{"formula": "Pd4HfSc3", "sg": "R-3m", "xc": "r2SCAN", "wavelength (dip in reflectance) [nm]": 440, "reflectance (dip in reflectance) [%]": 21}
{"formula": "Ni5ZrO10B2", "sg": "Pmc2_1", "xc": "r²SCAN+U", "bulk over shear modulus": 2.40, "longitudinal sound speed [km/s]": 7.05, "transverse sound speed [km/s]": 3.65, "mean sound speed [km/s]": 4.08, "Debye temperature [K]": 566, "minimum lattice thermal conductivity [W/(m K)]": 1.7}